{"formula": "Au2MgP", "sg": "Cmcm", "xc": "r²SCAN", "V/N [Å^3/atom]": 19}
{"formula": "NiCo3", "sg": "P-6m2", "xc": "PET-OMat-S (machine-learned potential)", "V/N [Å^3/atom]": 11}